ordered InCl<sub>0.6</sub>I<sub>0.4</sub>(010) surface (space group C2/m), film 9.5 angstroms in thickness; HSE06; electron affinity 2.68 eV
Sr<sub>2</sub>CeO<sub>4</sub> (distrontium cerate) (space group Pbam), (010) surface, film 5.1 angstroms in thickness; PBEsol; electron affinity 1.85 eV
ecandrewsite (zinc metatitanate), (10-11) surface, film 8.4 angstroms in thickness; HISS; electron affinity 3.04 eV
BeTl2SiTe4 (space group I-42m), (100) surface, 4.2 Å film; HSE06; electron affinity 4.64 eV
NaGeP (space group P63mc), (11-20) surface, 3.6 Å film; r2SCAN; electron affinity 2.63 eV
ordered In<sub>0.6</sub>Ga<sub>0.4</sub>P(100) surface (space group I-4m2), film 4.0 angstroms in thickness; r2SCAN; electron affinity 3.84 eV
BiKSeTe(11-20) surface (space group R3m), film 8.7 angstroms in thickness; HSE06; electron affinity 2.70 eV
Al<sub>3</sub>B<sub>2</sub>As<sub>5</sub>(100) surface (space group I-4m2), film 7.4 angstroms in thickness; PBEsol; electron affinity 4.61 eV
BeCN2 (space group I-42d), (110) surface, 13.6 Å film; r2SCAN+D4; electron affinity 2.01 eV
Ca<sub>5</sub>SrS<sub>6</sub>(010) surface (space group C2/m), film 6.0 angstroms in thickness; vdW-DF3-opt1; electron affinity 2.99 eV
Ga5P2Sb3 (space group Imm2), (100) surface, 6.2 Å film; PBEsol; electron affinity 4.86 eV
AuYSrSe<sub>3</sub>, (010) film, thickness t ≈ 8 Å (ordered-cell indices), Te substitution at the outermost Se sites; PBEsol; electron affinity 4.05 eV
ScAgSe2 (space group P-3m1), (10-10) surface, 10.0 Å film; r2SCAN; electron affinity 4.50 eV
PdRb<sub>2</sub>H<sub>2</sub>(001) surface (space group I4/mmm), film 12.7 angstroms in thickness; PBEsol; electron affinity 0.83 eV
Ca<sub>5</sub>SrSe<sub>6</sub>(010) surface (space group C2/m), film 6.3 angstroms in thickness; HSE06; electron affinity 2.64 eV
Bi<sub>2</sub>Ca<sub>2</sub>Sr<sub>2</sub>S(100) surface (space group I4/mmm), film 5.2 angstroms in thickness; WC; electron affinity 1.67 eV
RuSrSb<sub>2</sub>(100) surface (space group P4/nmm), film 4.4 angstroms in thickness; PBEsol; electron affinity 3.98 eV
Cu2HgIn2S5 (space group Cm), (010) surface, 5.9 Å film; HISS; electron affinity 4.70 eV
zircon-type ScVO4 (space group I41/amd), (110) surface, 12.0 Å film; BLYP; electron affinity 4.76 eV
ordered In<sub>0.2</sub>Ga<sub>0.8</sub>P<sub>0.2</sub>Sb<sub>0.8</sub>(11-20) surface (space group R3m), film 6.4 angstroms in thickness; PBEsol; electron affinity 4.68 eV
NbAlSc<sub>2</sub>O<sub>7</sub>(010) surface (space group Cm), film 13.3 angstroms in thickness; vdW-DF3-opt1; electron affinity 2.74 eV
Al<sub>2</sub>InNP<sub>2</sub>(100) surface (space group I-4m2), film 7.5 angstroms in thickness; r2SCAN+SOC; electron affinity 3.97 eV
MgCdO2 (space group Pmmn), (010) surface, 9.0 Å film; r2SCAN; electron affinity 3.26 eV
ordered ScOCl<sub>0.5</sub>Br<sub>0.5</sub>, substitutional Te impurity at the Br site (TeBr) in a sheet, substituted fraction x = 1/4; HSEsol (remark: doubtful); electron affinity 5.78 eV